Relaxed structures from a DFT study of interstitial O near the interface of amorphous La2O3 on amorphous SiO2

They can include metastable forms and reference structures, such as a clean host or a free molecule. Learned potentials proposed many of the starting structures, and made any amorphous part.

A periodic cell (La36O124Si35), relaxed in r2SCAN:
195
Lattice="11 0 0 0 11 0 0 0 26.0342" pbc="T T T"
Si 1.377 3.869 0.012
O 4.667 5.694 0.047
La 4.888 10.418 0.115
O 5.728 8.069 0.274
O 0.965 8.161 0.396
La 1.342 0.868 0.474
O 7.428 10.781 0.585
O 9.992 0.381 0.826
La 8.743 2.955 0.779
O 2.738 3.306 0.774
O 0.135 3.305 0.885
La 10.353 6.369 0.909
O 3.001 10.473 1.132
La 2.848 6.95 1.369
O 6.09 3.159 1.486
O 8.776 4.926 2.179
La 7.27 8.906 2.39
O 5.371 10.494 2.446
O 9.53 8.225 2.545
O 0.956 6.027 2.567
La 6.419 5.237 2.699
O 8.604 2.002 2.839
O 1.327 0.995 2.925
O 4.074 5.617 2.915
La 10.073 0.022 3.293
La 2.602 3.724 3.293
O 2.785 8.251 3.348
La 6.366 1.454 3.401
La 3.068 10.592 3.529
O 6.415 7.412 3.936
O 4.073 2.191 4.092
La 0.228 7.551 4.162
La 9.528 3.862 4.3
O 7.926 10.241 4.286
O 6.908 3.959 4.472
O 0.471 9.82 4.806
O 0.916 3.601 4.891
La 4.046 7.074 4.901
O 10.069 1.57 5.04
O 3.499 4.868 5.58
O 10.012 5.811 5.591
O 6.298 1.331 5.773
La 1.171 1.453 5.91
La 7.48 8.56 5.942
O 1.837 7.312 6
La 5.227 3.402 6.059
O 2.947 10.755 6.119
La 8.455 1.049 6.519
La 1.376 5.118 6.7
O 5.314 8.23 6.717
La 1.285 9.291 7.091
O 8.813 3.266 7.346
O 9.157 8.063 7.532
O 10.661 0.171 7.645
O 7.391 10.259 7.589
La 4.888 10.537 7.619
La 8.804 5.736 7.722
O 1.487 2.853 7.785
O 6.237 5.054 7.955
O 4.898 2.075 8.212
O 10.893 5.34 8.59
O 2.985 9.19 8.554
O 2.836 5.493 8.847
La 4.692 6.984 8.87
La 6.964 3.063 9.04
La 9.304 9.826 9.07
La 10.52 2.959 9.193
La 3.181 3.133 9.357
O 5.332 9.205 9.7
O 8.756 1.5 9.776
O 8.609 4.461 9.981
O 0.387 8.881 10.339
La 1.109 6.197 10.411
O 2.588 1.189 10.737
O 1.151 3.784 10.829
La 2.795 9.72 10.785
O 5.882 6.535 10.974
O 3.091 7.308 11.236
O 8.66 7.601 11.181
O 6.346 2.627 11.327
O 8.495 10.238 11.335
La 6.592 8.883 11.48
O 3.92 3.883 11.744
La 7.971 5.543 11.843
La 8.418 1.397 12.047
Si 5.294 3.24 12.388
La 10.228 8.933 12.359
La 1.981 2.364 12.451
O 4.832 10.352 12.47
La 4.457 6.248 12.715
O 10.843 1.59 12.846
O 10.986 6.395 12.751
O 1.539 9.874 12.962
O 8.711 3.568 13.198
O 5.937 4.474 13.184
O 4.719 1.978 13.29
O 6.622 7.375 13.587
Si 4.766 0.384 13.682
O 9.384 10.824 13.933
Si 10.469 0.932 14.307
Si 10.55 6.311 14.284
O 9.181 7.277 14.336
Si 1.979 10.335 14.425
O 3.329 0.256 14.454
O 6.093 0.206 14.634
Si 9.187 3.616 14.718
Si 7.618 7.579 14.828
O 10.262 4.848 14.899
O 0.82 0.326 15.038
O 9.876 2.209 15.184
O 0.671 6.997 15.243
O 2.342 9.024 15.33
O 3.328 6.492 15.405
O 7.51 9.08 15.405
O 7.934 3.957 15.716
Si 2.058 7.528 15.828
Si 6.753 10.414 15.888
O 7.361 6.563 16.045
O 5.43 4.832 16.144
Si 7.029 5.052 16.473
Si 4.058 5.542 16.582
O 7.81 0.328 16.698
O 5.518 10.044 16.881
O 2.934 4.452 16.979
O 2.03 7.533 17.445
O 0.903 2.957 17.765
O 4.396 6.53 17.817
Si 8.295 1.068 18.038
O 9.893 1.329 18.051
O 7.353 4.993 18.066
O 7.492 2.454 18.24
Si 2.317 3.589 18.203
O 3.394 2.435 18.548
Si 3.288 7.526 18.474
Si 5.216 9.879 18.457
O 3.897 8.987 18.661
Si 10.694 2.544 18.763
Si 8.013 3.814 18.948
O 9.643 3.776 18.952
O 4.887 0.316 19.139
O 6.513 9.144 19.131
O 7.98 0.249 19.379
O 1.962 4.514 19.49
Si 3.789 1.361 19.696
O 2.84 6.942 19.883
Si 7.625 9.862 20.074
O 2.459 0.578 20.188
O 0.321 2.127 20.207
O 9.032 9.091 20.327
O 7.505 3.942 20.468
Si 2.546 5.531 20.599
O 4.43 2.211 20.924
Si 1.113 0.964 21.029
O 3.932 4.865 21.102
O 0.101 10.713 21.079
O 0.335 8.126 21.271
Si 10.285 9.351 21.353
O 6.841 10.17 21.447
O 1.544 5.89 21.827
Si 4.401 3.525 21.863
Si 7.423 3.73 22.056
Si 1.355 7.441 22.331
O 2.869 8.075 22.302
O 1.621 1.459 22.485
O 8.014 2.276 22.495
O 5.855 3.776 22.5
O 8.156 4.934 22.819
O 9.616 9.442 22.812
Si 6.327 10.048 22.943
O 3.422 3.303 23.129
O 4.779 9.634 23.142
Si 3.886 8.327 23.515
O 6.391 0.492 23.672
Si 2.427 2.133 23.73
O 7.215 8.959 23.734
O 0.843 7.732 23.829
Si 7.596 1.582 23.912
O 4.902 7.126 23.862
O 9.065 7.088 23.933
Si 8.804 8.664 23.949
Si 8.374 5.646 24.255
O 8.844 0.774 24.569
O 1.328 2.923 24.648
O 3.368 1.294 24.741
O 0.976 10.306 24.781
O 7.061 2.677 24.932
O 3.064 8.639 24.894
O 6.957 5.98 24.999
Si 1.353 8.797 25.014
O 9.278 4.861 25.285
Si 5.582 6.786 25.326
O 9.192 9.234 25.411
La 4.887 3.408 25.656
O 1.419 5.443 25.857
Si 8.866 10.775 25.896

A periodic cell (La72O249Si70), relaxed in HSE06:
391
Lattice="11 11 0 -11 11 0 0 0 26.0342" pbc="T T T"
O 4.539 16.788 0.002
Si 1.341 3.86 0.074
La -6.082 10.436 0.1
La 4.862 10.445 0.088
Si 1.365 14.896 0.064
O -5.294 8.107 0.263
O 5.646 8.101 0.271
O 0.96 8.152 0.323
O 0.969 19.198 0.339
La -9.682 11.853 0.493
La 1.321 11.887 0.46
O -3.587 10.811 0.594
O 7.386 10.789 0.583
La -2.316 2.987 0.791
O -1.029 11.417 0.838
O 9.951 11.39 0.848
La -2.27 14.017 0.79
O 2.716 14.343 0.847
O 0.09 3.237 0.885
O 2.703 3.329 0.855
La -0.69 6.433 0.907
O 0.109 14.255 0.851
La -0.669 17.469 0.929
O -7.962 10.515 1.115
O 2.979 10.472 1.096
La 2.798 6.965 1.365
La 2.812 18.048 1.425
O -4.891 14.284 1.54
O 6.091 14.281 1.559
O -2.222 4.939 2.207
O -2.183 15.941 2.237
O -5.586 10.584 2.45
O 5.34 10.587 2.446
O -1.496 8.202 2.532
La -3.735 8.978 2.506
La 7.202 8.994 2.468
O -1.576 19.198 2.538
O 0.906 6.093 2.581
O 0.911 17.198 2.622
La -4.538 5.31 2.829
La -4.52 16.334 2.763
O 4.107 5.679 2.909
O 1.295 11.964 2.925
O -2.389 13.039 2.862
O 8.563 13.028 2.86
O 4.094 16.691 2.947
O -9.731 11.88 2.971
La 2.724 3.801 3.345
O 2.766 8.249 3.347
La 10.038 11.034 3.307
La -0.923 11.061 3.296
La 2.697 14.833 3.337
O -8.082 8.344 3.361
La 6.315 12.533 3.441
La -4.635 12.56 3.394
La -7.829 10.636 3.486
La 3.061 10.559 3.465
O -4.614 7.477 4.036
O 6.363 7.485 4.013
O -6.92 13.193 4.102
O 4.064 13.27 4.144
La -1.395 3.877 4.222
La 0.19 7.551 4.184
O 7.881 10.236 4.35
La -1.478 14.855 4.314
La -0.005 18.487 4.278
O -3.028 10.202 4.38
O -4.078 15.086 4.519
O -4.044 4.07 4.589
O 0.471 9.822 4.772
O 0.979 3.628 4.863
La 4.009 7.09 4.917
O 0.948 14.668 4.873
O 0.203 20.726 4.896
La -7.03 7.112 4.962
O -0.919 1.626 5.052
O -0.876 12.599 5.071
O 3.554 4.884 5.584
O -0.98 5.763 5.628
O 3.523 15.89 5.63
O -4.582 12.478 5.698
O -1.081 16.748 5.684
La 1.202 1.499 5.806
O 6.325 12.418 5.766
La 1.263 12.541 5.752
O 1.8 7.326 6.044
La 7.383 8.553 6.05
O -8.087 10.712 5.999
O 3.036 10.737 5.974
O 1.732 18.31 6.025
La -3.677 8.526 6.09
La -5.674 14.448 6.149
La 5.296 14.463 6.175
La -2.523 11.939 6.513
La 8.45 11.976 6.5
La 1.402 5.114 6.735
La 1.388 16.112 6.767
O 5.221 8.129 6.854
O -5.83 8.168 6.868
La 1.355 9.429 6.992
La 1.243 20.38 7.021
O -2.273 14.099 7.541
O -2.282 3.068 7.58
O -3.715 10.28 7.635
O -0.465 10.875 7.637
O -2.028 18.968 7.617
O 1.459 2.776 7.733
La -2.221 5.56 7.745
O 7.324 10.272 7.652
La -6.225 10.498 7.731
La 4.835 10.582 7.668
O 10.552 11.075 7.718
O 1.439 13.759 7.73
O -2.31 7.837 7.812
La -2.243 16.666 7.888
O -4.762 4.926 8.069
O -4.763 15.901 8.061
O -6.038 12.992 8.248
O 4.969 13.009 8.285
O -0.101 5.231 8.595
O -0.115 16.278 8.639
O -8.256 9.788 8.663
O 2.785 9.943 8.664
O 2.892 5.449 8.792
O 2.889 16.414 8.847
La 4.83 6.795 8.905
La -6.177 6.785 9.044
La -1.746 9.691 9.145
La 9.272 9.743 9.147
La -0.458 2.838 9.213
La -4.003 13.89 9.195
La -0.486 13.878 9.223
La 6.992 13.949 9.248
La -7.847 13.979 9.345
La 3.132 13.956 9.368
O 5.119 9.127 9.818
O -5.855 9.153 9.817
O -2.124 12.287 9.95
O 8.857 12.383 10.031
O -2.44 4.509 10.115
O -2.351 15.309 10.146
O -3.622 18.021 10.208
La 1.159 6.103 10.403
La 1.19 17.104 10.444
O -0.012 8.4 10.479
O 0.057 19.511 10.501
O 1.159 3.703 10.726
O 1.157 14.685 10.734
O -8.369 12.226 10.849
O 6.257 6.422 10.936
La -8.141 9.816 10.873
La 2.977 9.858 10.871
O 2.683 12.232 10.922
O -4.877 6.588 11.104
O 3.193 18.281 11.138
O 3.268 7.211 11.175
O -2.53 9.806 11.415
O 8.487 9.87 11.423
O -4.489 13.375 11.513
O -6.843 14.807 11.502
O 4.154 14.828 11.517
La 6.424 8.82 11.62
O 6.519 13.45 11.555
La -4.643 8.856 11.689
La -2.982 5.343 12.094
La -2.456 12.139 12.146
La -2.835 16.322 12.064
La 8.505 12.16 12.209
O -6.157 10.546 12.435
O 4.981 10.586 12.397
Si -5.598 14.182 12.358
Si 5.375 14.202 12.399
La 2.006 2.567 12.533
O -0.287 6.239 12.646
La -0.731 8.716 12.622
La 2.013 13.603 12.565
O -0.318 17.247 12.64
La -0.739 19.758 12.625
La 4.166 6.039 12.846
La 4.252 17.111 12.786
O 0.012 1.492 13.001
O -9.464 9.723 13.042
O 1.566 9.661 13.005
O 0.021 12.481 12.957
O -4.966 15.478 13.081
O -2.171 3.391 13.235
O -2.153 14.353 13.234
O 5.992 15.471 13.177
O 1.962 16.057 13.226
O 1.963 5 13.287
O -2.8 18.577 13.338
O -2.802 7.57 13.366
O -6.363 13.108 13.368
O 4.619 13.107 13.383
Si -6.264 11.502 13.703
Si 4.783 11.501 13.684
O 5.699 7.63 13.794
Si 0.584 16.627 13.84
Si 0.578 5.605 13.859
O -5.304 7.699 13.882
O -1.481 10.705 13.945
O 9.506 10.707 13.983
Si -0.41 0.805 14.418
Si 2.061 10.183 14.434
O -7.691 11.248 14.442
O 3.354 11.175 14.384
Si -0.387 11.794 14.378
Si 7.126 7.713 14.548
Si -8.964 10.224 14.477
Si -3.858 7.74 14.593
O -4.933 11.339 14.643
Si -1.565 3.504 14.714
O -0.277 4.509 14.705
O 6.095 11.378 14.656
Si -1.536 14.484 14.708
O -0.252 15.5 14.672
O 0.96 6.825 14.926
O 0.951 17.843 14.914
O 0.896 11.101 15.13
O -10.138 11.114 15.192
O -1.077 2.05 15.276
O -8.491 8.918 15.333
O 2.513 8.898 15.331
O 7.297 9.131 15.333
O -1.023 13.037 15.262
O 3.535 6.369 15.428
O -3.637 9.157 15.37
O 3.524 17.381 15.424
O -2.741 4.103 15.679
O -3.579 6.602 15.723
Si 2.231 7.376 15.747
O -2.707 15.088 15.68
O -3.579 17.579 15.679
Si 2.227 18.391 15.738
Si -4.295 10.52 15.896
Si 6.704 10.511 15.892
O -5.343 15.769 16.178
O 5.643 15.786 16.198
Si -3.756 5.147 16.376
Si -3.739 16.133 16.357
Si 4.251 5.427 16.605
Si 4.233 16.443 16.604
O -3.191 11.414 16.676
O 7.832 11.355 16.694
O -5.516 10.212 16.913
O 5.472 10.224 16.901
O 3.133 4.315 16.966
O 3.113 15.331 16.968
O 2.103 7.357 17.36
O 2.088 18.376 17.352
O 1.005 2.872 17.733
O 0.978 13.902 17.74
O 4.494 6.426 17.852
O 4.473 17.438 17.856
O -3.383 5.15 17.967
Si 8.314 12.135 18.02
Si -2.706 12.16 18.019
O -3.38 16.162 17.953
O -1.078 1.32 18.109
O -1.099 12.348 18.107
Si 2.402 3.537 18.182
O -3.422 13.601 18.186
O 7.602 13.581 18.165
Si 2.388 14.546 18.182
Si 3.348 7.439 18.411
Si 5.202 9.886 18.447
Si 3.327 18.452 18.41
O 3.929 8.917 18.543
Si -5.796 9.88 18.459
O -7.081 8.926 18.552
O -7.561 13.391 18.634
O 3.414 13.38 18.609
Si -0.218 2.536 18.746
Si -0.237 13.555 18.759
O -1.204 3.82 18.882
Si -2.825 3.928 18.873
O -1.227 14.834 18.92
Si -2.846 14.949 18.888
O -4.471 9.161 19.093
O 6.535 9.17 19.069
O -6.145 11.243 19.258
O 4.845 11.243 19.25
O -3.13 11.35 19.336
O 1.975 4.539 19.389
O 7.884 11.351 19.354
O 1.979 15.533 19.409
O 2.876 6.936 19.841
Si -7.211 12.318 19.787
Si 3.779 12.324 19.772
O 2.846 17.946 19.838
Si -3.381 9.932 20.02
Si 7.617 9.926 20.017
O 0.386 2.169 20.213
O -1.936 9.228 20.243
O 9.056 9.212 20.248
O 0.374 13.168 20.216
O -8.548 11.55 20.265
O 2.447 11.556 20.27
O -3.313 4.041 20.407
O -3.359 15.073 20.416
Si 2.516 5.533 20.54
Si 2.516 16.542 20.549
O -6.579 13.174 21.01
O 4.42 13.196 20.978
O 3.848 4.821 21.097
Si -9.876 12.01 21.083
Si 1.121 12.017 21.09
O 3.858 15.846 21.103
O 0.34 8.213 21.203
O 0.074 10.805 21.19
O 0.332 19.208 21.221
O 0.073 21.8 21.16
Si -0.726 9.418 21.329
Si -0.73 20.419 21.326
O -4.137 10.182 21.415
O 6.84 10.157 21.404
O 1.496 5.942 21.737
O 1.501 16.945 21.754
Si -6.594 14.535 21.876
Si 4.426 14.548 21.856
Si -3.51 3.821 21.989
Si -3.536 14.828 21.999
O 2.868 8.107 22.236
O 2.869 19.113 22.245
Si 1.348 7.494 22.25
O 5.911 14.88 22.337
Si 1.35 18.497 22.264
O -5.113 14.875 22.372
O -9.345 12.538 22.52
O 1.659 12.56 22.519
O -2.983 13.377 22.498
O 8.031 13.374 22.51
O -2.825 5.013 22.817
O -1.44 9.403 22.764
O -2.843 16.008 22.833
O -1.44 20.445 22.765
Si -4.679 10.106 22.899
Si 6.314 10.097 22.895
O -6.231 9.701 23.073
O 4.762 9.697 23.084
O -7.489 14.322 23.207
O 3.552 14.32 23.199
Si -7.122 8.395 23.455
Si 3.872 8.385 23.45
O -4.602 11.555 23.61
O 6.393 11.551 23.59
O -3.82 9.03 23.737
O 7.179 9.024 23.73
O -6.105 7.208 23.827
O 4.894 7.199 23.815
O 0.839 7.779 23.751
Si -8.533 13.174 23.779
Si 2.484 13.198 23.769
O 0.848 18.787 23.767
Si -3.434 12.669 23.899
Si 7.557 12.661 23.9
Si -2.238 19.715 23.937
O -2.007 7.134 24.047
Si -2.241 8.709 23.954
O -1.98 18.143 23.979
Si -2.697 5.679 24.285
Si -2.678 16.705 24.282
O -2.192 11.88 24.598
O 8.791 11.873 24.612
O 1.363 2.957 24.689
O 1.396 14.018 24.664
O -7.943 8.717 24.827
O 3.045 8.697 24.82
O 0.952 10.335 24.776
O -10.037 10.352 24.773
O -7.617 12.327 24.8
O 3.368 12.329 24.8
O -4.011 13.726 24.938
O 6.965 13.712 24.936
O -4.151 5.958 24.98
Si 1.341 8.824 24.956
O -4.108 17.026 25.003
Si 1.354 19.841 24.96
O -1.815 4.896 25.335
Si -5.484 6.839 25.307
Si 5.514 6.838 25.297
O -1.794 15.936 25.342
O -1.814 9.327 25.377
O 9.177 9.311 25.374
La -6.147 14.469 25.734
La 4.86 14.513 25.749
O 1.347 5.433 25.935
Si -2.159 10.841 25.895
Si 8.822 10.823 25.899
O 4.557 5.747 25.997
O 1.366 16.472 25.974

A periodic cell (La72O249Si70, charge -1, net moment 1 μB), relaxed in HSE06:
391
Lattice="11 11 0 -11 11 0 0 0 26.0342" pbc="T T T"
Si 1.345 3.869 0.077
La -6.091 10.442 0.103
La 4.851 10.452 0.085
Si 1.366 14.877 0.082
O -5.304 8.108 0.257
O 5.65 8.107 0.262
O 0.958 8.156 0.318
O 0.982 19.189 0.34
La -9.687 11.864 0.497
La 1.308 11.867 0.479
O -3.599 10.807 0.589
O 7.382 10.792 0.565
La -2.316 2.991 0.794
O -1.038 11.402 0.847
O 9.948 11.39 0.842
La -2.271 14.017 0.808
O 0.09 3.241 0.878
O 2.703 3.33 0.859
La -0.689 6.44 0.924
O 0.11 14.23 0.863
O 2.717 14.318 0.86
La -0.667 17.47 0.954
O -7.971 10.527 1.112
O 2.975 10.458 1.103
La 2.8 6.988 1.39
La 2.817 18.03 1.446
O -4.892 14.286 1.541
O 6.111 14.274 1.554
O -2.22 4.936 2.217
O -2.177 15.932 2.255
La 7.19 8.99 2.439
O -5.594 10.588 2.441
O 5.344 10.592 2.43
O -1.51 8.205 2.538
La -3.762 8.965 2.503
O -1.6 19.178 2.533
O 0.907 6.115 2.591
O 0.9 17.228 2.654
La -4.538 5.292 2.846
La -4.521 16.341 2.764
O 4.105 5.683 2.912
O 1.282 11.932 2.938
O -2.396 13.028 2.862
O 8.581 13.026 2.853
O 4.088 16.651 2.949
O -9.74 11.879 2.962
O -7.989 8.343 3.343
La -0.947 11.032 3.314
La 10.037 11.026 3.306
La 2.731 3.801 3.357
O 2.796 8.268 3.365
La -4.638 12.553 3.405
La 2.695 14.789 3.368
La -7.832 10.633 3.488
La 3.084 10.582 3.482
La 6.343 12.511 3.459
O -4.617 7.452 4.037
O 6.363 7.489 3.995
O -6.924 13.181 4.103
O 4.078 13.216 4.12
La -1.4 3.855 4.239
La 0.157 7.534 4.218
O 7.867 10.242 4.316
La -0.074 18.459 4.323
O -3.07 10.197 4.361
La -1.502 14.827 4.354
O -4.085 15.103 4.519
O 6.955 15.03 4.589
O 0.409 9.792 4.818
O 0.974 3.618 4.862
La 4.01 7.096 4.94
O 0.939 14.615 4.892
O 0.212 20.711 4.869
La -7.038 7.082 4.971
O -0.93 1.605 5.062
O -0.915 12.57 5.087
O 3.554 4.874 5.581
O -0.991 5.758 5.62
O 3.514 15.84 5.626
O -4.558 12.514 5.697
O -1.052 16.693 5.705
La 1.203 1.482 5.806
O 6.332 12.384 5.783
La 1.215 12.497 5.804
La 7.383 8.563 6.015
O -8.106 10.701 5.993
O 3.002 10.722 5.986
O 1.722 18.282 6.002
O 1.794 7.311 6.055
La -3.693 8.531 6.084
La 5.302 14.433 6.192
La -5.664 14.472 6.166
La 8.465 11.961 6.544
La -2.535 11.952 6.566
La 1.407 5.093 6.747
O 5.226 8.158 6.833
La 1.374 16.086 6.769
O -5.846 8.156 6.859
La 1.347 9.403 7.024
La 1.209 20.352 7.014
O -1.872 19.015 7.421
O -2.272 14.121 7.54
O -2.294 3.074 7.566
O -3.748 10.271 7.629
O 1.446 2.757 7.723
La -2.231 5.563 7.747
O 7.346 10.231 7.674
La -6.251 10.475 7.744
La 4.846 10.537 7.682
O -0.456 10.883 7.652
O 10.548 11.062 7.72
O -2.309 7.845 7.785
O 1.417 13.75 7.753
La -2.224 16.732 7.946
O -4.769 4.927 8.053
O -4.737 15.942 8.077
O -6.049 13.004 8.23
O 4.973 13.006 8.288
O -0.112 5.216 8.579
O -8.277 9.755 8.643
O 2.791 9.926 8.682
O -0.111 16.287 8.66
O 2.877 5.388 8.804
O 2.889 16.404 8.847
La -6.186 6.777 9.047
La 4.789 6.774 9.005
La 9.278 9.654 9.135
La -0.468 2.827 9.204
La -1.768 9.685 9.152
La -4.017 13.913 9.194
La -0.505 13.894 9.247
La -7.867 13.945 9.349
La 6.988 13.954 9.258
La 3.129 13.945 9.374
O -5.868 9.136 9.796
O 5.158 9.121 9.793
O -2.15 12.289 9.927
O 8.827 12.42 10.02
O -2.452 4.537 10.106
O -2.379 15.297 10.141
O -2.845 18.276 10.224
La 1.126 6.088 10.419
O -0.114 8.375 10.457
La 1.198 17.101 10.463
O 0.191 19.569 10.507
O 1.123 3.684 10.724
O 1.167 14.676 10.741
O -8.425 12.2 10.847
La -8.252 9.782 10.865
La 3.037 9.843 10.884
O 2.711 12.233 10.937
O 6.021 6.473 11.058
O -4.887 6.588 11.113
O 3.154 7.254 11.086
O 3.196 18.272 11.142
O -2.572 9.824 11.413
O 8.561 9.915 11.427
O -4.526 13.337 11.505
O -6.863 14.769 11.488
O 4.16 14.831 11.522
La 6.526 8.759 11.573
O 6.537 13.476 11.562
La -4.685 8.869 11.683
La -2.949 16.403 11.999
La -2.984 5.347 12.095
La -2.474 12.166 12.133
La 8.512 12.159 12.207
O -6.235 10.505 12.449
O 5.049 10.565 12.372
Si -5.627 14.147 12.36
Si 5.381 14.207 12.406
La 1.988 2.577 12.533
O -0.322 6.238 12.649
La -0.763 8.721 12.607
La 2.021 13.595 12.571
O -0.288 17.279 12.632
La -0.734 19.76 12.627
La 4.248 6.073 12.728
La 4.253 17.11 12.793
O 0.009 12.487 12.914
O 0.011 1.48 13.026
O 1.549 9.649 12.975
O -9.476 9.711 13.087
O -4.994 15.422 13.107
O -2.163 3.4 13.24
O 1.958 5.026 13.217
O -2.173 14.39 13.195
O 5.986 15.473 13.198
O 1.97 16.056 13.229
O -2.819 7.575 13.361
O -6.405 13.073 13.361
O 4.636 13.09 13.37
O -2.777 18.605 13.383
Si -6.302 11.473 13.709
Si 4.81 11.479 13.651
Si 0.586 5.606 13.834
O 5.713 7.668 13.805
Si 0.588 16.633 13.832
O -5.318 7.708 13.897
O -1.483 10.712 13.929
O 9.494 10.703 14.01
O 3.367 11.148 14.324
Si -0.39 11.807 14.341
Si -0.42 0.797 14.441
Si 2.058 10.178 14.395
Si -8.979 10.216 14.52
O -7.704 11.234 14.497
Si -3.866 7.747 14.592
Si 7.128 7.735 14.573
O -4.949 11.319 14.624
Si -1.547 3.508 14.713
O -0.239 4.489 14.69
O 6.103 11.374 14.653
Si -1.552 14.503 14.664
O -0.258 15.507 14.651
O 0.964 6.817 14.912
O 0.959 17.828 14.931
O 0.909 11.126 15.085
O -10.156 11.106 15.23
O -1.032 13.053 15.217
O -1.081 2.054 15.292
O 2.505 8.9 15.305
O 3.546 6.367 15.405
O -8.504 8.912 15.379
O 7.303 9.135 15.391
O -3.632 9.16 15.373
O 3.533 17.378 15.438
O -2.71 4.126 15.686
O -3.579 6.614 15.726
Si 2.243 7.371 15.717
O -2.708 15.092 15.669
O -3.593 17.585 15.693
Si 2.227 18.377 15.757
Si -4.296 10.525 15.884
Si 6.702 10.525 15.902
O -5.342 15.754 16.181
O 5.661 15.784 16.207
Si -3.739 5.158 16.377
Si -3.741 16.131 16.351
Si 4.252 5.425 16.581
O -3.191 11.434 16.648
Si 4.25 16.44 16.611
O 7.824 11.378 16.706
O -5.502 10.22 16.92
O 5.459 10.262 16.906
O 3.129 4.316 16.95
O 3.135 15.323 16.977
O 2.111 7.364 17.333
O 2.092 18.344 17.374
O 1.003 2.873 17.734
O 0.99 13.903 17.739
O 4.493 6.419 17.835
O -3.377 16.157 17.949
O 4.489 17.432 17.867
O -3.368 5.169 17.971
Si -2.7 12.163 17.997
Si 8.309 12.152 18.03
O -1.082 1.33 18.123
O -1.092 12.352 18.088
Si 2.406 3.538 18.169
O -3.417 13.599 18.189
O 7.603 13.6 18.174
Si 2.398 14.546 18.188
Si 3.35 7.438 18.388
Si 5.203 9.891 18.445
Si 3.339 18.443 18.418
O -7.08 8.923 18.542
O 3.938 8.913 18.535
Si -5.795 9.88 18.46
O -7.56 13.387 18.619
O 3.418 13.379 18.627
Si -0.232 13.556 18.749
Si -0.217 2.545 18.752
O -1.198 3.832 18.892
Si -2.818 3.946 18.878
O -1.219 14.835 18.911
Si -2.84 14.949 18.884
O -4.479 9.154 19.109
O 6.545 9.18 19.052
O -6.147 11.24 19.262
O 4.843 11.235 19.272
O -3.119 11.335 19.304
O 1.986 4.535 19.383
O 7.878 11.37 19.366
O 1.985 15.539 19.409
O 2.87 6.939 19.82
Si -7.211 12.324 19.781
Si 3.778 12.318 19.787
O 2.873 17.944 19.853
Si -3.379 9.934 20.016
Si 7.62 9.933 20.01
O 0.387 2.177 20.219
O -1.938 9.224 20.247
O 9.064 9.226 20.236
O 0.374 13.167 20.21
O -8.548 11.558 20.265
O 2.443 11.553 20.278
O -3.312 4.058 20.411
O -3.341 15.071 20.417
Si 2.521 5.539 20.527
Si 2.52 16.542 20.555
O -6.579 13.187 20.997
O 4.418 13.186 20.996
O 3.854 4.835 21.093
Si -9.873 12.018 21.087
Si 1.117 12.021 21.093
O 3.852 15.834 21.118
O 0.343 8.219 21.199
O 0.066 10.812 21.189
O 0.331 19.213 21.22
O 0.078 21.806 21.167
Si -0.727 9.42 21.33
Si -0.729 20.425 21.324
O 6.84 10.139 21.398
O -4.123 10.215 21.412
O 1.497 5.946 21.723
O 1.498 16.95 21.753
Si -6.589 14.546 21.868
Si 4.425 14.54 21.872
Si -3.509 3.826 21.991
Si -3.528 14.826 21.999
Si 1.351 7.495 22.243
O 2.872 8.106 22.228
O 2.866 19.12 22.24
O 5.912 14.879 22.34
Si 1.349 18.503 22.265
O -5.107 14.881 22.36
O -9.342 12.545 22.523
O 1.653 12.566 22.521
O -2.984 13.372 22.5
O 8.035 13.378 22.504
O -2.824 5.014 22.822
O -1.434 9.407 22.767
O -2.833 15.999 22.84
O -1.446 20.442 22.757
Si -4.676 10.115 22.893
Si 6.315 10.095 22.89
O -6.227 9.702 23.048
O 4.762 9.697 23.077
O -7.483 14.331 23.199
O 3.555 14.31 23.216
Si -7.121 8.404 23.448
Si 3.873 8.386 23.445
O -4.606 11.557 23.617
O 6.395 11.554 23.572
O 0.843 7.776 23.744
O -3.82 9.029 23.721
O 7.178 9.027 23.732
O -6.111 7.212 23.821
O 4.892 7.2 23.812
Si -8.527 13.187 23.779
Si 2.481 13.189 23.78
O 0.85 18.79 23.768
Si -3.435 12.67 23.906
Si 7.558 12.662 23.893
Si -2.239 19.714 23.934
O -2.004 7.136 24.035
Si -2.243 8.71 23.95
O -1.985 18.142 23.973
Si -2.697 5.685 24.288
Si -2.677 16.703 24.288
O -2.195 11.879 24.602
O 8.793 11.871 24.598
O 1.372 2.976 24.684
O 1.396 14.01 24.675
O -7.94 8.734 24.817
O 3.044 8.703 24.812
O 0.947 10.334 24.769
O -10.043 10.352 24.778
O -7.613 12.338 24.797
O 3.364 12.311 24.803
O -4.011 13.731 24.939
O 6.963 13.711 24.928
O -4.151 5.971 24.975
Si 1.34 8.824 24.952
O -4.114 17.023 24.996
Si 1.357 19.843 24.965
O -1.817 4.907 25.342
Si -5.491 6.84 25.302
Si 5.511 6.84 25.295
O -1.823 9.323 25.376
O 9.18 9.311 25.369
O -1.795 15.943 25.355
La -6.146 14.475 25.745
La 4.86 14.507 25.769
O 1.351 5.442 25.948
Si -2.168 10.837 25.899
Si 8.822 10.825 25.889
O 4.554 5.756 26.002
O 1.366 16.453 26.003
O 4.537 16.784 26.027
